DFT results

* CaAu5GaGe in Imm2, orthorhombic: r²SCAN volume 19.7 Å3/atom
* BaMnFeAs2 in I-4m2, tetragonal: PET-OMat-S (machine-learned potential) (remark: doubtful: it relaxed to a cell whose proportions differ from the given one's by over 8%) volume 20.9 Å3/atom
* In2MnZr2S6 in C2/m: GGA-PBEsol (remark: not the ground state) volume 22.5 Å3/atom
* SrCaAuP in Cm, monoclinic: GGA-PBEsol (remark: doubtful: it relaxed to a cell whose proportions differ from the given one's by over 8%) volume 28.0 Å3/atom
* CsAuS in Cmcm: HSE volume 35.4 Å3/atom
* Pb3Sn2S5 in C2/m: HSE volume 25.7 Å3/atom
* ordered Mg0.5Zn0.5O in P4/nmm, tetragonal: rigid-ion Morse (force field) volume 9.3 Å3/atom
* V8Pd in I4/mmm: r²SCAN volume 13.4 Å3/atom
* ordered SrIn0.5Ga1.5O4 in R-3m, rhombohedral: r²SCAN volume 13.1 Å3/atom
* Rb3K2CuAs2 in R-3m, rhombohedral: r²SCAN volume 32.7 Å3/atom
* PbCdSn2Te4 in Imma, orthorhombic: PET-OMat-S (machine-learned potential) volume 32.5 Å3/atom
* La3CSb in Pm-3m: HSE volume 27.8 Å3/atom